Computed values

GdGaO3 (C2/m) was studied in SevenNet-0 (machine-learned potential), where its E_f equals -2.70 eV atom⁻¹. Within DFT-PBEsol, a (001)-oriented HfO2 surface (Pbca) (t_film = 5.0 Å) is found to have a VBM depth below vacuum of 7.35 eV. Within DFT-PBEsol, the (100) surface of rutile CrO2 (P42/mnm) (8.8 Å film) is found to have an average nearest-neighbour interatomic distance of 1.824 Å, a slab thickness between the outermost nuclei of 8.413 Å and a shortest interatomic distance of 1.762 Å. Within DFT-PBEsol, a (010)-oriented Sc3In2GaN6 surface (C2/m) (t_film = 4.8 Å) is found to have a vacuum work function of 3.69 eV. Within HSE06@PBE, a (010)-oriented CaCdS2O8 surface (Amm2) (t_film = 6.9 Å) is found to have a VBM depth below vacuum of 8.92 eV. Within LAK, a neutral O monovacancy (V(O)) (4-fold site) in Sr2GaTaO6 (I4/m) (30-atom cell, chemical potentials of the pure elements) (remark: doubtful: it includes the strain energy of another functional's geometry) is found to have an E_f of 5.99 eV. Within PET-MAD-S 1.6 (machine-learned potential), a (11-20)-oriented θ-TaN surface (t_film = 8.8 Å) is found to have a surface energy σ of 3.32 J m⁻². Within RPBE, the (11-20) surface of Sn2GeSi (R3m) (4.3 Å film, hydrogen-capped) is found to have an EA of 3.00 eV. Within DFT-PBE, Ir3Al4 (C2/m) is found to have an average bond length from Ir to its 8 closest atoms of 2.600 Å. A Sn atom occupying an Al lattice site (Sn(Al)) in AlTaO4 (I41md) (1 of 6 replaced) was studied in MACE-MPA-0+D3(BJ) (machine-learned potential), where its ΔE_sub equals 3.98 eV. V3MoCo4Si4 (P-43m) was studied in PET-OMat-S (machine-learned potential), where its atomic volume equals 13.5 A^3/atom. Within DFT (LDA), the (10-10) surface of TaGeC2 (P63mc) (5.6 Å film) is found to have a vacuum work function of 5.19 eV. a (001)-oriented HfGe2 surface (Cmcm) (t_film = 3.7 Å) was studied in DFT (LDA), where its density of states within about 0.2 eV of the Fermi energy equals 0.764 states/eV per atom. a (11-20)-oriented Si3GeSn2 surface (P3m1) (8.3 Å slab, dangling bonds saturated with H) was studied in DFT-PBE, where its EA equals 3.39 eV. W2S5O (I4/mmm) was studied in DFT-PBEsol, where its atomic volume equals 22.7 A^3/atom. a (001)-oriented In surface (Im-3m) (t_film = 5.7 Å) was studied in DFT-PBEsol (remark: doubtful: it includes the strain energy of another functional's geometry), where its surface energy σ equals 0.59 J m⁻². Measurements on In (I4/mmm) find a mean surface energy of 0.674 J/m² (high temperature, near melting point).